| crystal | space group | system | method | remark | result |
|---|---|---|---|---|---|
| Si(111) covered with hydrogen except at the reacting site | - | band of the bend of SiH bonded to three Si (4 modes per cell) at the reacting site before the step SiH2Cl2(g) → SiHCl2* + H* (at two neighbouring top atoms (bare Si and bare Si)), 1.2 nm² per periodic cell | r2SCAN+rVV10 | - | ω_harm (lowest mode of the band) 624 cm^-1; highest harmonic frequency in the band 633 cm^-1 |
| amorphous InGaZnO_x (In/Ga/Zn molar ratio 2/1/3) | - | O atom (bonded to 2 In and 2 Zn; 2.74 Å from the defect) at interstitial H (charge -1; as H on metal; nearest metals Zn at 1.6 Å, Zn at 1.7 Å, In at 2.9 Å, In at 3.1 Å and Zn at 3.3 Å) | r²SCAN | not checked against measurements; a learned potential made the glass; usually not the lowest form at this charge; without the cell's charged background, about 0.2 eV higher per unit of positive charge; with the core hole its sign may differ | O 1s BE shift (initial state only) vs. mean O BE of the defect-free film 0.37 eV; ΔE_B(O 1s, initial state) with respect to the same site in the defect-free cell -0.21 eV |
| gaseous SeF6⁻ | - | doublet, anion of: selenium hexafluoride | ωB97X-D3(BJ) | - | zero-point vibrational energy (ZPVE) 0.309 eV; lowest harmonic frequency 141 cm^-1; largest harmonic wavenumber 607 cm^-1 |
| wurtzite CoO(0001) with 5.7 bridging OH per nm² (a model of cobalt's native oxide) | - | (cyclopentadienyl)trimethoxohafnium adsorbed, 1.40 nm² cell | transition-state theory on optB88-vdW//r2SCAN+rVV10 | not checked against measurements; includes a rearrangement of the surface; this method nearly closes the oxide's gap | Arrhenius activation energy of molecular desorption at 250 °C 2.10 eV; 150 °C rate constant for desorption as the intact molecule, as log10(k/s⁻¹) -1.4; 250 °C rate constant for desorption as the intact molecule, as log10(k/s⁻¹) 3.4; 350 °C rate constant for desorption as the intact molecule, as log10(k/s⁻¹) 6.6; 450 °C rate constant for desorption as the intact molecule, as log10(k/s⁻¹) 8.9 |
| [Al(H₂O)₆]³⁺ + NCS⁻ ⇌ [Al(NCS)(H₂O)₅]²⁺ + H₂O in water | - | ligand, in any protonation state: thiocyanate | PBE0-D3(BJ)/SMD//B3LYP-D4 with no outer waters | the same calculation in ωB97M-V/SMD missed its lab check; the method's mean absolute error on like measurements is 8.8 log units | log stability constant (log₁₀ K) at 25 °C 8.8 |
| clean Ru(0001) single-crystal surface | - | ordered monolayer of the sulfonic acid C12H26O3S (R-SO3H → RSO3* + ½ H2, R = dodecyl), 3.97 × 10¹⁴ molecules/cm², 1 per cell | rev-vdW-DF2 | this kind of calculation missed its lab check; such changes were mostly too negative | work function shift relative to the uncoated surface -2.87 eV |
| an isolated pair of neutral Ru and Pt atoms | - | lowest electronic state found, head-on collision, by centre-of-mass energy | scalar-relativistic r2SCAN | not checked against measurements; lacks spin-orbit coupling, which matters here | closest-approach distance at 1 eV 1.796 Å; closest-approach distance at 3 eV 1.736 Å; closest-approach distance at 10 eV 1.606 Å; closest-approach distance at 30 eV 1.420 Å; closest-approach distance at 100 eV 1.183 Å |
| 4H-SiC | P63mc | interstitial Si, net spin 0 μB at charge +4 and 1 μB at charge +3, in a metastable form at charge +3 | HISS | one charge is never the lowest (negative U); an unsure charge correction; this method missed its lab check | (4+/3+) CTL above the VBM 2.24 eV; (4+/3+) CTL below the CBM 1.44 eV |
| the gas-phase reaction Al(CH3)3 + SiH(OSiH3)3 → AlH(CH3)2 + Si(CH3)(OSiH3)3 | - | second reactant: a molecular model of a hydride; surface modeled: silica | ωB97X-D3(BJ) | - | S(products) − S(reactants) at 298 K and 1 bar -3.5 J/(mol K); reaction zero-point energy change ΔE_ZPE -1.3 kJ/mol |
| encounter complex in the gas-phase protolytic reaction of TaI₅ with CH₃OH yielding Ta(CH₃O)I₄ and HI | - | calculated as a singlet | PBE0-D3(BJ)//ωB97X-D3(BJ) | not checked against measurements | 298 K enthalpy referenced to the isolated reactants -70.5 kJ/mol |
| monoclinic hafnium(IV) oxide | - | O monovacancy, charge -1, spin 1/2, on the O site with 4 Hf at a mean 2.20 Å, about C1 symmetry, nucleus: Hf with 6 O at 2.05 to 2.25 Å, 3.39 Å from the atom with the most spin | DD-PBE0 on HSE06 geometries | hardly checked against measurements for such a metal; the orbital term is left out, and may be large; the isotropic part lacks core polarization | isotropic hyperfine coupling constant of ¹⁷⁷Hf 47.9 MHz; ¹⁷⁷Hf anisotropic hyperfine parameter b (A∥ = a + 2b) 4.43 MHz |
| SiO₂-covered Si(001) (model #2) | - | Si atom (bonded to 1 H at 1.49 Å and 3 Si at 2.36 to 2.39 Å; bonded to the added H; 2.5 Å into the Si from the interface) at a regular Si-Si bond with added 2 H (charge 0; 1.3 Å into the Si from the interface) in a stack | PBEsol ΔSCF on HSE06 geometries | atoms' shifts narrowly missed their lab check; one small model of the interface; atoms move off their sites; the named bond stays whole, and another breaks; the frozen core made Si's shifts 12% too large in test molecules | ΔE_B(Si 2p) referenced to the mean E_B inside the Si without the defect 0.10 eV; initial-state part of ΔE_B(Si 2p) w.r.t. the mean E_B of interior sites in the Si with the defect absent -0.09 eV; final-state shift ΔE_FS(Si 2p) from the mean line inside defect-free Si 0.19 eV |
| Ge(100)-(2×1) with one OH and one H on each dimer (OH all on the same side of the row) and adsorbed AlCl₃ | - | undissociated, 0.78 molecules/nm² | RPBE-D3//r2SCAN+rVV10 | not checked against measurements | adsorption energy relative to ½ Al₂Cl₆ -1.46 eV |
| a-InZnO (In:Zn = 5:1) | - | In atom (bonded to 6 O; 3.50 Å from the defect) at interstitial H (charge -1; as H on metal; nearest metals Zn at 1.6 Å, In at 1.9 Å, In at 2.9 Å, Zn at 3.1 Å and In at 3.5 Å) | r²SCAN | not checked against measurements; a learned potential made the glass; usually not the lowest form at this charge; without the cell's charged background, about 0.2 eV higher per unit of positive charge; with the core hole its sign may differ | In 1s BE shift (initial state only) vs. mean In BE of the defect-free film -0.09 eV; ΔE_B(In 1s, initial state) with respect to the same site in the defect-free cell -0.19 eV |
| adsorbed MoOI on Mo(110) with preadsorbed O at 10.7 atoms/nm² | - | slab cell with a surface area of 1.12 nm² | rev-vdW-DF2 | this method missed its lab check on clean surfaces; the layer rearranges into a higher form than its reference, and a lower one may exist; the layer has a lower arrangement that the search missed | adsorption energy (negative values indicate binding) -4.83 eV; change in E_ads with respect to the pristine surface (positive = less strongly bound) 1.74 eV |
| gas-phase DEA reaction SiClBrI₂ + e⁻ → SiClBrI⁻ + I | - | - | ωB97M-V//ωB97X-D3(BJ) | not checked against measurements | 0 K thermochemical limit for the reaction -0.30 eV |